Simulation summary

triclinic C₁₀H₈O₃ (P1̄)
functional: r2SCAN+rVV10 shifted to the HSE06 gap
absorption threshold for vertical transitions at α = 1 μm⁻¹: 3.96 eV
calculated blueshift of the absorption onset from the bandgap: 0.21 eV
absorption threshold for vertical transitions at α = 10 μm⁻¹: 4.10 eV
direct contribution to the absorption coefficient at 589 nm: 0.00 per μm
maximum theoretical PV efficiency for a 0.5-micrometer-thick absorber (direct absorption only): 0.1 %